With PBEsol on r2SCAN+rVV10 geometries, we obtain for a substrate-free ZrO2 film with a thickness of 8 cation layers, cut parallel to the (011) plane of the polar Pca21 crystal (polar axis ∥ c, surface O-to-F exchange (2 F per O) at a coverage of 3 exchanged O per 38 Å² on each face) (remark: not checked against measurements; includes the effect of the field from its faces' net charge) an area-normalized excess energy ΔE/2A (average of both faces, relative to the crystal and free HF and H2O at 0 K) of -0.607 J m-2 and an energy with respect to the bulk monoclinic (P21/c) phase and isolated HF and H2O molecules at 0 K of -126.8 meV per cation.

Calculations on a substrate-free HfO2 film with a thickness of 8 cation layers, cut parallel to the (011) plane of the polar Pca21 crystal (polar axis ∥ c, double-sided H2O adsorption at 4 per 37 Å² per face) with PBEsol on r2SCAN+rVV10 geometries (remark: not checked against measurements; includes the effect of the field from its faces' net charge) yield a surface excess energy per unit area relative to the parent crystal and gaseous H2O at 0 K, averaged over both sides of -0.417 J m-2 and a ΔE vs. bulk m-phase (P21/c) and free H2O at 0 K of -60.8 meV per cation.

Calculations on a substrate-free Hf0.5Zr0.5O2 film with a thickness of 3 cation layers, cut parallel to the (111) plane of the polar Pca21 crystal (Ps along c, interleaved Hf and Zr atomic layers, nothing adsorbed) with r2SCAN on r2SCAN+rVV10 geometries (remark: not checked against measurements; includes the effect of the field from its faces' net charge) yield a surface excess energy per unit area relative to the parent crystal, averaged over both sides of 1.354 J m-2 and an energy with respect to the bulk monoclinic (P21/c) phase of 693.7 meV per cation.